Computed values

According to a fit to the RPA's screening (on r2SCAN's bands), K₆MgBr₂Cl₆ (space group Fm3̄m, #225) has an inverse screening length μ of 1.23 Å⁻¹.